Calculated properties

Within harmonic transition-state theory on optB88-vdW//rev-vdW-DF2, the loss of one H atom from adsorbed CH3N(CH)CH3 to the Cu(111) surface, leaving CH3N(C)CH3* and H* (remark: the same calculation in rev-vdW-DF2 missed its lab check on barriers) is found to have a log10(k_f/s⁻¹) at 200 °C of 6.6, a log10(k_f/s⁻¹) at 300 °C of 7.7, a log10(k_f/s⁻¹) at 400 °C of 8.5 and a log10 of the reverse rate constant in s⁻¹ at 300 °C, per site at unit coverages of 6.9.
the reaction Al(CH3CH(CH2)CH3)2(acac)* → Al(CH3CH(CH2)CH3)2* + acac* on Al-terminated RuAl(100) (acac: acetylacetonate) was studied in harmonic transition-state theory on r²SCAN+rVV10//rev-vdW-DF2 (remark: the same calculation in rev-vdW-DF2 missed its lab check on barriers; a lower path, on which other bonds change too, may exist; a much lower path may exist; no saddle, and the path may rise further), where its log10(k_f/s⁻¹) at 200 °C equals -16.4, its log10(k_f/s⁻¹) at 300 °C equals -11.0, its log10(k_f/s⁻¹) at 400 °C equals -7.1, its log10 of the reverse rate constant in s⁻¹ at 300 °C, per site at unit coverages equals 3.4 and its log10 of the reaction probability per incident gas molecule at 300 °C equals -6.5.
decomposition of adsorbed Rh(CH2CHCH2)(CO) to adsorbed Rh(CH2CHCH2) and adsorbed CO on the Rh(211) surface was studied in harmonic transition-state theory on RPBE//rev-vdW-DF2 (remark: the saddle is mainly another motion than the bond's breaking), where its log10(k_f/s⁻¹) at 200 °C equals 7.6, its log10(k_f/s⁻¹) at 300 °C equals 8.5, its log10(k_f/s⁻¹) at 400 °C equals 9.1 and its log10 of the reverse rate constant in s⁻¹ at 300 °C, per site at unit coverages equals 7.2.
Within harmonic transition-state theory on RPBE//rev-vdW-DF2, the decomposition of surface-bound HCOOH to surface-bound CHOH and O on Mo(110) with 5.3 coadsorbed Br atoms per nm² (lateral cell area: 1.12 nm²) (remark: the layer rearranges into a higher form than its reference, and a lower one may exist; the barrier may be too high, as the path starts above the reactants' lowest state; the reactant is unbound in this method, so this means little) is found to have a log10(k_f/s⁻¹) at 200 °C of 10.3, a log10(k_f/s⁻¹) at 300 °C of 10.8 and a log10(k_f/s⁻¹) at 400 °C of 11.2.
Within harmonic transition-state theory on rev-vdW-DF2, the reaction Ti(CH3CH(CH3)OH)(CH3CH(CH3)O)3N* → Ti(CH3CH(CH3)O)3N* + CH3CH(CH3)OH* on N/Ti-terminated TiN(100) (remark: this method missed its lab check on barriers) is found to have a log10(k_f/s⁻¹) at 200 °C of 8.2, a log10(k_f/s⁻¹) at 300 °C of 9.1, a log10(k_f/s⁻¹) at 400 °C of 9.7 and a log10 of the reverse rate constant in s⁻¹ at 300 °C, per site at unit coverages of 8.4.
the decomposition SiCl2N(CH3)2* → SiClN(CH3)2* + Cl* over Si-terminated IrSi(011), indexed with b < a < c was studied in harmonic transition-state theory on RPBE//rev-vdW-DF2, where its log10(k_f/s⁻¹) at 200 °C equals 9.1, its log10(k_f/s⁻¹) at 300 °C equals 9.8, its log10(k_f/s⁻¹) at 400 °C equals 10.2 and its log10 of the reverse rate constant in s⁻¹ at 300 °C, per site at unit coverages equals 3.8.
the surface reaction WO(OH)_ads + H_ads → WO_ads + H2O_ads on Si-terminated tetragonal WSi2(112) was studied in harmonic transition-state theory on optB88-vdW//rev-vdW-DF2 (remark: the same calculation in rev-vdW-DF2 missed its lab check on barriers; the saddle is only one stage's, and another may be higher; DFT didn't follow the whole path), where its log10 of the forward rate constant in site⁻¹ s⁻¹ at 200 °C and unit coverages equals -7.2, its log10 of the forward rate constant in site⁻¹ s⁻¹ at 300 °C and unit coverages equals -3.8, its log10 of the forward rate constant in site⁻¹ s⁻¹ at 400 °C and unit coverages equals -1.4 and its log10 of the reverse rate constant in s⁻¹ at 300 °C, per site at unit coverages equals 8.1.
Within harmonic transition-state theory on RPBE//rev-vdW-DF2, decomposition of surface-bound CN into carbon and N adatoms on Ru(10-11) is found to have a log10(k_f/s⁻¹) at 200 °C of 0.0, a log10(k_f/s⁻¹) at 300 °C of 2.3, a log10(k_f/s⁻¹) at 400 °C of 3.9 and a log10 of the reverse rate constant in s⁻¹ at 300 °C, per site at unit coverages of -4.9.
the reaction of adsorbed NH3 with adsorbed I to produce adsorbed NH2 and HI on the Mo/N-terminated (001) surface of β-Mo2N was studied in harmonic transition-state theory on rev-vdW-DF2 (remark: this method missed its lab check on barriers; the program warned about an electronic state), where its log10 of the forward rate constant in site⁻¹ s⁻¹ at 200 °C and unit coverages equals -11.4, its log10 of the forward rate constant in site⁻¹ s⁻¹ at 300 °C and unit coverages equals -7.2 and its log10 of the forward rate constant in site⁻¹ s⁻¹ at 400 °C and unit coverages equals -4.3.
Within harmonic transition-state theory on r²SCAN+rVV10//rev-vdW-DF2, the reaction Ti(CH3CH(CH2)CH3)(CH3)Cl2* → Ti(CH3C(CH2)CH3)(CH3)Cl2* + H* on Al-terminated γ-TiAl(110) (remark: the same calculation in rev-vdW-DF2 missed its lab check on barriers; the slab's lower magnetic state isn't used; further bonds break past the saddle) is found to have a log10(k_f/s⁻¹) at 200 °C of 4.7, a log10(k_f/s⁻¹) at 300 °C of 6.2, a log10(k_f/s⁻¹) at 400 °C of 7.3 and a log10 of the reverse rate constant in s⁻¹ at 300 °C, per site at unit coverages of 6.9.
Within harmonic transition-state theory on optB88-vdW//rev-vdW-DF2, the decomposition CH2CHCHCCH2* → CH2CCHCCH2* + H* over Si-terminated PtSi(011), indexed with b < a < c (remark: the same calculation in rev-vdW-DF2 missed its lab check on barriers) is found to have a log10(k_f/s⁻¹) at 200 °C of -6.3, a log10(k_f/s⁻¹) at 300 °C of -2.9, a log10(k_f/s⁻¹) at 400 °C of -0.6, a log10 of the reverse rate constant in s⁻¹ at 300 °C, per site at unit coverages of 1.7 and a log10 of the reaction probability per incident gas molecule at 300 °C of 0.0.
Within harmonic transition-state theory on rev-vdW-DF2, the surface reaction CH3C(O)O(ads) + O(ads) → CH2C(O)O(ads) + OH(ads) on Ni(111) (remark: this method missed its lab check on barriers; the barrier may be too low, as DFT didn't follow the whole path) is found to have a log10 of the forward rate constant in site⁻¹ s⁻¹ at 200 °C and unit coverages of -3.2, a log10 of the forward rate constant in site⁻¹ s⁻¹ at 300 °C and unit coverages of -0.6, a log10 of the forward rate constant in site⁻¹ s⁻¹ at 400 °C and unit coverages of 1.3 and a log10 of the reverse rate constant in s⁻¹ at 300 °C, per site at unit coverages of 7.0.